Calculated properties

| Compound | Symmetry | Method | Calculated band gap [eV] |
|---|---|---|---|
| Sc<sub>2</sub>Pt<sub>2</sub>Ni<sub>2</sub>ZnIn | No. 115 | HSE06 | 0.00 |
| InGa<sub>6</sub>N<sub>7</sub> | No. 160 | HSE06 | 1.88 |